Simulation summary

Meep, on r2SCAN+rVV10 with the gap of HSE06 run on monoclinic Ba2Bi2O5 in P2_1/c, gap: HSE06, wavelength: 2000, pitch: 900, height: 1000 finished: zone efficiency of a planar lens at 2000 nm = 38.4 %
Meep, on r2SCAN+rVV10 with the gap of HSE06 run on tetragonal La2ReO5 in I4/m, gap: HSE06, wavelength: 2000, pitch: 900, height: 1000 finished: zone efficiency of a planar lens at 2000 nm = 44.4 %